{"compound": "ordered Hf₀.₅Zr₀.₅Se₂", "space_group": "R3̄m, rhombohedral", "system": "neutral Se vacancy defect (Vac_Se) (next to 3 Hf, 3 Se and 1 Zr), supercell of 24 atoms", "method": "r²SCAN", "average outward movement of the atoms coordinating the defect site [Å]": -0.223, "maximum displacement of a host atom from its unrelaxed position [Å]": 0.723}
{"compound": "ordered Hf₀.₂Ti₀.₈N", "space_group": "C2/m, monoclinic", "system": "neutral N vacancy defect (Vac_N) (next to 6 Ti), supercell of 30 atoms", "method": "PBE", "average outward movement of the atoms coordinating the defect site [Å]": 0.107, "maximum displacement of a host atom from its unrelaxed position [Å]": 0.115}